When V6AlIn (Pm-3, no. 200) is calculated with PBE, the density of states within about 0.2 eV of the Fermi level is 1.668 states/eV per atom, the spin polarisation near the Fermi level is -15.43 % and the largest spin moment on one atom is 0.311 μB.